With DFT (LDA), we obtain for Ca2AgZn4Ge3 [P-4m2, No. 115] a near-Fermi-level density of states (DOS, window half-width ≈ 0.4 eV) of 0.267 states/eV per atom.
Calculations on Fe7Pt3Ni2 [P2/m, No. 10] with DFT (r2SCAN) yield a near-Fermi-level density of states (DOS, window half-width ≈ 0.4 eV) of 0.633 states/eV per atom, a DOS spin polarization near E_F of -58.50 % and a maximum local spin moment of 3.154 μ_B.
With DFT (LDA), we obtain for Pt-site Ag in Pt2PdSi4 [R-3m, No. 166] (1 of 8 replaced) a near-Fermi-level density of states (DOS, window half-width ≈ 0.4 eV) of 0.325 states/eV per atom.
With DFT (LDA), we obtain for LaScGa6 [P4/mmm, No. 123] a near-Fermi-level density of states (DOS, window half-width ≈ 0.4 eV) of 0.432 states/eV per atom.
Calculations on Mg-site Sn in MgNi2AuN [P4/mmm, No. 123] (1 of 6 replaced) with DFT (PBEsol) yield a near-Fermi-level density of states (DOS, window half-width ≈ 0.4 eV) of 0.702 states/eV per atom.
With BEEF-vdW, we obtain for S substituting for B in NpB2C [R-3m] (1 in 12) a near-Fermi-level density of states (DOS, window half-width ≈ 0.4 eV) of 1.165 states/eV per atom, a DOS spin polarization near E_F of 72.83 %, a net spin magnetic moment per cell of 20.29 μ_B and a maximum local spin moment of 3.452 μ_B.
With BEEF-vdW, we obtain for neutral Ga on the As site in Ga4N2PAs [Pm, No. 6] (32-atom host supercell) a near-Fermi-level density of states (DOS, window half-width ≈ 0.4 eV) of 0.105 states/eV per atom.
Calculations on a neutral Sr vacancy (next to 2 Ga and 5 Zn) in Sr4Zn3Ga [Pmm2, No. 25] (32-atom host supercell) with rev-vdW-DF2 yield a near-Fermi-level density of states (DOS, window half-width ≈ 0.4 eV) of 0.803 states/eV per atom.